DFT results

At the BLYP level, TiFe₃Cd₂ [P4/mmm] (remark: doubtful) shows an electronic density of states near the Fermi level (within about 0.2 eV) of 0.877 states/eV per atom, a spin polarization near the Fermi level of -51.04 % and a highest spin magnetic moment among all atomic sites of 2.553 μB.

According to OFR2, MoPtCo [Cmmm] has an electronic density of states near the Fermi level (within about 0.2 eV) of 1.125 states/eV per atom.

According to WC, CrRh [Pm-3m] has an electronic density of states near the Fermi level (within about 0.2 eV) of 1.254 states/eV per atom, a ⟨v_F⟩ of 2.771 10⁵ m/s, a spin polarization near the Fermi level of 84.01 % and a highest spin magnetic moment among all atomic sites of 2.435 μB.

According to HSE06, TiNiSi₃ [Cmmm] (with the lattice vectors of ZrNiSi₃) has an electronic density of states near the Fermi level (within about 0.2 eV) of 0.220 states/eV per atom.

According to PBEsol, Hf3FeIr2 [P4/mmm] (-1.2% biaxial strain in the (001) plane) (remark: doubtful) has an electronic density of states near the Fermi level (within about 0.2 eV) of 0.743 states/eV per atom.

At the r2SCAN level, Zr₂IrPd₃Si₄ [P-4m2] (with the lattice vectors of Zr₂IrNi₃Si₄) shows an electronic density of states near the Fermi level (within about 0.2 eV) of 0.312 states/eV per atom.

According to PBEsol, Ag₄In₂SnSb [Pm] has an electronic density of states near the Fermi level (within about 0.2 eV) of 0.368 states/eV per atom.

At the rSCAN level, Ga5As2Bi3 [I-4m2] (on the lattice of Ga5As2Sb3) shows an electronic density of states near the Fermi level (within about 0.2 eV) of 0.028 states/eV per atom.

According to r2SCAN, MnFePtNi₅ [Amm2] (+2% axial strain in the [100] direction) has an electronic density of states near the Fermi level (within about 0.2 eV) of 0.457 states/eV per atom, a spin polarization near the Fermi level of -38.63 % and a highest spin magnetic moment among all atomic sites of 3.692 μB.

According to AM05, Zr₂SiGe₃ [C2] has an electronic density of states near the Fermi level (within about 0.2 eV) of 0.337 states/eV per atom.

According to PBEsol, PdPt2PTe [P21/m] has an electronic density of states near the Fermi level (within about 0.2 eV) of 0.438 states/eV per atom.

At the LDA level, Mg₅Pd₄Fe [P4/mmm] (remark: doubtful) shows an electronic density of states near the Fermi level (within about 0.2 eV) of 0.448 states/eV per atom.

According to rev-vdW-DF2, NbS2 [P-6m2] (at 1 GPa) has an electronic density of states near the Fermi level (within about 0.2 eV) of 0.891 states/eV per atom and a ⟨v_F⟩ of 2.457 10⁵ m/s.

According to HSEsol, Co₅Cu₂ [Immm] has an electronic density of states near the Fermi level (within about 0.2 eV) of 0.275 states/eV per atom, a spin polarization near the Fermi level of -30.43 % and a highest spin magnetic moment among all atomic sites of 2.096 μB.

According to r2SCAN+SOC, Sc4PdPt2Ga [R-3m] (+1.5% uniaxial strain along [0001]) has an electronic density of states near the Fermi level (within about 0.2 eV) of 0.539 states/eV per atom, a strain energy of 1.784 meV atom⁻¹ and a uniaxial normal stress (compression negative) of 2.121 GPa.

According to TM, Sr₂Zn₃Ga₄Si [P-4m2] (+1.6% biaxial strain parallel to (001)) (remark: doubtful) has an electronic density of states near the Fermi level (within about 0.2 eV) of 0.280 states/eV per atom.